Calculated properties

compound; symmetry; theory; result
C10H20O2; P2_1, No. 4; r²SCAN+rVV10; "nearest-neighbour H–O distance 0.98 Å; nearest-neighbour C–H distance 1.09 Å"
BiCs4Na2P; P-6m2, No. 187; r²SCAN+rVV10; "nearest-neighbour Na–Bi distance 3.24 Å; nearest-neighbour Na–P distance 3.24 Å; nearest-neighbour Cs–Na distance 3.74 Å; shortest Cs–Cs distance 3.75 Å"